Calculated properties

Crystal, Symmetry, Case, experimental value, Theory, Remark, Calculated electronic band gap [eV]
(NH4)8(SeO3I)(IO4)7, P1, -, -, HSE06+D3, -, 2.93
orthorhombic Pb2LuTaO6, #62, -, -, HSE06, -, 3.76
triclinic W3SeF16, #2, -, -, DD-RSH-CAM with spin-orbit coupling, -, 3.87
monoclinic La(SeO3)F, #14, -, -, r2SCAN, -, 4.32
triclinic LaYB2O6, #2, -, -, HSE06, -, 6.79
tetragonal CuAlSi2P4, #121, -, -, HSE06, -, 1.26
tetragonal AgTaF6, #132, -, -, r2SCAN, -, 3.96
orthorhombic Ba4AsTe2Br, #65, -, -, HSE06, -, 1.76
CuSb16F47, P1, no spin, -, optB86b-vdW, -, 2.36
tetragonal LiCuZnGeS4, #82, -, -, HSE06, -, 2.92
wurtzite-kesterite Cu2ZnGeO4, -, -, -, HSE06, -, 1.09
hexagonal Nb16Al7C8P, #187, -, -, r2SCAN, -, 0.00
orthorhombic Dy4TeSe5, #43, -, -, HSE06, 4f levels left out, 1.71
monoclinic NbV2S4, #11, -, -, r2SCAN, -, 0.00
Na2MgB4C4, P2/c, -, -, HSE06, -, 1.86
triclinic Bi2TiTeO8, #2, -, -, G0W0 with spin-orbit coupling, -, 3.48
monoclinic CaBiNiTaO6, #7, -, -, HSE06, -, 4.21
monoclinic Zn2InGaAl2Sn2N8, #7, -, -, DD-RSH-CAM with spin-orbit coupling, -, 2.50
LaNb3O9, Pnma, -, LaNb3O9 (perovskite): band gap 3.22 eV, HSE06, -, 3.59
Pb3O2(OH)2, P-421c, -, -, HSE06, -, 3.66
MgHg2Se3, Imm2, -, -, r2SCAN+rVV10, -, 0.49
tetragonal Ge7Se12F4, #81, -, -, HSE06+D3, -, 2.55
monoclinic LiTa5O13, #7, -, -, HSE06, -, 4.01
BiHfTaO6, P312, -, -, HSE06, -, 3.60
Zr2ZnN, C2/m, -, -, LDA, -, 0.00
Sc2HfPt3SnSb2, I-4m2, -, -, HSE06, -, 1.02
AgZn2InS4, I-42m, -, Ag0.5In0.5ZnS2 (alloy): optical gap 1.95 eV (solid solution of ZnS and AgInS2), HSE06, -, 2.18
monoclinic Ag3Al5S9, #9, -, -, r2SCAN+rVV10, -, 2.35
monoclinic BaGe, #14, -, -, HSE06, -, 0.48
tetragonal CuBe2GaSe4, #82, -, -, DD-RSH-CAM with spin-orbit coupling, -, 2.92
trigonal SnP2O6F2, #147, -, -, r2SCAN, -, 5.39
CoAl3O6, P2, -, -, HSE06, -, 4.43